Simulation summary

formula  symmetry  method  calculated E$_{gap}$ [eV]
Ca4Pd3Zn  I4/mcm  r²SCAN  0.00